{"formula": "SrCuO₂", "sg": "#63", "case": "(100) surface, 8.9 Å slab", "xc": "BEEF-vdW", "average DOS within approximately ±0.2 eV of the Fermi level [states/eV per atom]": 0.272}
{"formula": "Ca3Ag2Zn", "sg": "Cmmm", "case": "(100) surface, 7.7 Å film", "xc": "rev-vdW-DF2", "average DOS within approximately ±0.2 eV of the Fermi level [states/eV per atom]": 0.898}
{"formula": "Hf₂NbVN₄", "sg": "#8", "xc": "optPBE-vdW", "average DOS within approximately ±0.2 eV of the Fermi level [states/eV per atom]": 0.251}
{"formula": "Au3Ag2Sn2", "sg": "C2/m", "case": "(100) surface, 9.9 Å film", "xc": "GGA-PBEsol", "remark": "doubtful", "average DOS within approximately ±0.2 eV of the Fermi level [states/eV per atom]": 0.362}
{"formula": "AuAl", "sg": "#129", "xc": "HSE", "average DOS within approximately ±0.2 eV of the Fermi level [states/eV per atom]": 0.247, "avg. Fermi velocity vF [10⁵ m/s]": 9.630}
{"formula": "CoCu₇", "sg": "#11", "case": "(010) surface, 3.7 Å slab", "xc": "GGA-PBEsol", "average DOS within approximately ±0.2 eV of the Fermi level [states/eV per atom]": 0.552}
{"formula": "Mg4Cu2Zn", "sg": "R-3m", "case": "(0001) surface, 7.0 Å film", "xc": "DFT-LDA", "remark": "doubtful", "average DOS within approximately ±0.2 eV of the Fermi level [states/eV per atom]": 0.388}
{"formula": "InBi", "sg": "I4/m", "case": "(110) surface, 8.5 Å film", "xc": "r²SCAN", "remark": "doubtful", "average DOS within approximately ±0.2 eV of the Fermi level [states/eV per atom]": 0.592}
{"formula": "Nb₅Ru₆Pd", "sg": "#71", "case": "(001) surface, 6.4 Å slab", "xc": "r²SCAN", "average DOS within approximately ±0.2 eV of the Fermi level [states/eV per atom]": 0.988}
{"formula": "Pt₂Cu", "case": "slab cut parallel to the (0001) plane, thickness t ≈ 13 Å", "xc": "HSE12", "remark": "doubtful", "average DOS within approximately ±0.2 eV of the Fermi level [states/eV per atom]": 0.532}
{"formula": "Co₃PdNi₆", "sg": "#11", "case": "(010) surface, 3.5 Å slab", "xc": "GGA-PBEsol", "average DOS within approximately ±0.2 eV of the Fermi level [states/eV per atom]": 1.450, "electron spin polarization in an energy window around EF [%]": -76.41, "largest local magnetic moment (spin contribution) [μ_B]": 1.941}
{"formula": "Co₃Ni", "sg": "#166", "case": "(11-20) surface, 6.1 Å slab", "xc": "HSE03", "average DOS within approximately ±0.2 eV of the Fermi level [states/eV per atom]": 0.236, "electron spin polarization in an energy window around EF [%]": 6.47, "largest local magnetic moment (spin contribution) [μ_B]": 2.209}
{"formula": "Sn₂HgBi₂", "sg": "#2", "xc": "r²SCAN", "average DOS within approximately ±0.2 eV of the Fermi level [states/eV per atom]": 0.445}
{"formula": "IrPt", "sg": "P4/nmm", "case": "(100) surface, 8.2 Å film", "xc": "HISS+SOC", "average DOS within approximately ±0.2 eV of the Fermi level [states/eV per atom]": 0.728}
{"formula": "HfIrCuAl", "sg": "#216", "case": "(110) surface, 11.0 Å slab", "xc": "DFT-LDA", "average DOS within approximately ±0.2 eV of the Fermi level [states/eV per atom]": 0.530}
{"formula": "Mg₃Ir₂Ag", "case": "slab cut parallel to the (110) plane, slab thickness of about 11 Å, indexed in the ordered cell, Ag atoms nearest the surface replaced with Cu", "xc": "HISS", "average DOS within approximately ±0.2 eV of the Fermi level [states/eV per atom]": 0.243}
{"formula": "LaYAgCu", "sg": "#99", "case": "(110) surface, 7.5 Å slab", "xc": "HISS", "average DOS within approximately ±0.2 eV of the Fermi level [states/eV per atom]": 0.647}
{"formula": "MnAgAl2", "sg": "P4/mmm", "xc": "OFR2", "average DOS within approximately ±0.2 eV of the Fermi level [states/eV per atom]": 0.389, "avg. Fermi velocity vF [10⁵ m/s]": 5.157, "electron spin polarization in an energy window around EF [%]": 18.44, "largest local magnetic moment (spin contribution) [μ_B]": 2.548}
{"formula": "IrPd₂Sn₄", "sg": "#166", "case": "(10-11) surface, 10.8 Å slab", "xc": "GGA-PBEsol", "average DOS within approximately ±0.2 eV of the Fermi level [states/eV per atom]": 0.512}
{"formula": "Hf₆MoAl", "sg": "#139", "case": "(100) surface, 4.5 Å slab", "xc": "HSEsol", "average DOS within approximately ±0.2 eV of the Fermi level [states/eV per atom]": 0.754}
{"formula": "Co6PdNi", "sg": "P3m1", "xc": "r²SCAN+rVV10", "average DOS within approximately ±0.2 eV of the Fermi level [states/eV per atom]": 0.789, "electron spin polarization in an energy window around EF [%]": -65.19, "largest local magnetic moment (spin contribution) [μ_B]": 2.040}
{"formula": "Zr (zirconium)", "sg": "#225", "case": "(110) surface, 7.9 Å slab", "xc": "r²SCAN", "average DOS within approximately ±0.2 eV of the Fermi level [states/eV per atom]": 1.394}
{"formula": "SrScPt₂Ga₂", "sg": "#164", "case": "(11-20) surface, 8.8 Å slab", "xc": "r²SCAN", "average DOS within approximately ±0.2 eV of the Fermi level [states/eV per atom]": 0.621}
{"formula": "FeCuO", "sg": "#129", "case": "2D sheet, 2 monolayers", "xc": "MVS", "remark": "not the ground state", "average DOS within approximately ±0.2 eV of the Fermi level [states/eV per atom]": 0.656, "electron spin polarization in an energy window around EF [%]": -74.92, "largest local magnetic moment (spin contribution) [μ_B]": 3.691}